Computed values

| Compound | Symmetry | System | Method | Remark | Substitution energy [eV] |
|---|---|---|---|---|---|
| Chevrel-phase SrMo6Se8 | - | Ti_Mo, 1 in 12 | r²SCAN | - | -1.16 |
| vanadium aluminum carbide MAX phase | - | Cu_V, 1 in 16 | r²SCAN | - | 2.57 |
| NbVSb4 | Cm, monoclinic | Hf_Nb, 1 in 6 | GAM | doubtful: it includes the strain energy of another functional's geometry | -0.09 |
| Sc12TiAl3 | P4/mmm, tetragonal | Ta_Sc (site 1 of 5), 1 in 24 | PBEsol | - | 0.34 |
| monoclinic lanthanum vanadate | - | In_V, 1 in 4 | r2SCAN+D3(BJ)-ATM | - | 8.88 |
| NbSnS2Se2 | P-3m1, trigonal | vanadium incorporated on the Sn sublattice, 1 in 4 | HSE06 | doubtful: it includes the strain energy of another functional's geometry | -2.04 |
| Cu2CdSnSe2Te2 | Fmm2, orthorhombic | Ag_Cu, 1 in 8 | r2SCAN+rVV10 | - | 0.15 |
| Rh5Pt7 | C2/m, monoclinic | Pd_Pt (next to 6 Pt and 6 Rh), 1 in 21 | r2SCAN+SOC | doubtful: it includes the strain energy of another functional's geometry | 0.12 |
| CdSn5Te6 | C2/m, monoclinic | Bi_Sn (site 1 of 3), 1 in 15 | SevenNet-0 (machine-learned potential) | - | 0.24 |
| Na2SnF6 | P-31m | Pb substituting for Na, 1 in 6 | HSE06 | doubtful: it includes the strain energy of another functional's geometry | 4.63 |
| trirutile Ta2VO6 | - | Nb_Ta, 1 in 8 | r²SCAN | not the ground state | 0.64 |
| Co2Al5 | P63/mmc | Fe substituting for Co (6-fold site), 1 in 8 | OFR2 | doubtful: it includes the strain energy of another functional's geometry | 0.90 |
| Cu3Au-type TiIr3 | - | Mn_Ir, 1 in 24 | PBEsol | - | 0.65 |
| MgCd2O3 | Cmc2_1, orthorhombic | Ag_Cd, 1 in 12 | PBEsol | - | 2.98 |
| ordered Sc0.5Al0.5N | Pm, monoclinic | Ge_Al (site 3 of 4), 1 in 8 | PBEsol | - | 3.48 |
| KVCl6 | F-43m | Mo substituting for V, 1 in 4 | r2SCAN+rVV10 | - | 0.93 |
| delta′-dititanium nitride | I4_1/amd, tetragonal | Ta_Ti, 1 in 20 | PET-OMat-S (machine-learned potential) | - | 0.75 |
| WMo4S8Se2 | Cm, monoclinic | P_S (site 4 of 8), 1 in 24 | HSE06 | doubtful: it includes the strain energy of another functional's geometry | 1.69 |
| TaNb2C2 | R-3m | Mo substituting for Nb, 1 in 14 | MACE-MPA-0 (machine-learned potential) | - | 0.67 |
| Pb6SSeTe4 | P1 | Al substituting for Pb (next to 2 S and 4 Te), 1 in 18 | r2SCAN+rVV10 | doubtful | 0.27 |
| Sn2GeSi3N8 | R3m, rhombohedral | Sb_Sn (4-fold site), 1 in 4 | PBEsol | - | 1.97 |
| HfTiAl4 | F-43m | Pb substituting for Al, 1 in 32 | SCAN+rVV10 | doubtful: it includes the strain energy of another functional's geometry | 1.97 |
| wolframite-type gallium tantalate | - | Na_Ga, 1 in 4 | PBEsol | - | 4.82 |
| Ti3Si5C8 | Cm, monoclinic | Ge_Si (site 5 of 5), 1 in 10 | TPSS | doubtful: it includes the strain energy of another functional's geometry | 1.49 |